crystal & symmetry & system & functional & deformation energy (21% strain in shear) [meV/atom] & deformation energy (24.5% strain in shear) [meV/atom] & deformation energy (24.9% strain in shear) [meV/atom] \\
\hline
hexagonal Ge3N4 & P63/m, no. 176 & β-Si3N4-type phase, (0001)[-12-10] slip system, shear with all other strains free to relax & r²SCAN & 117.5 & 159.5 & 165.4 \\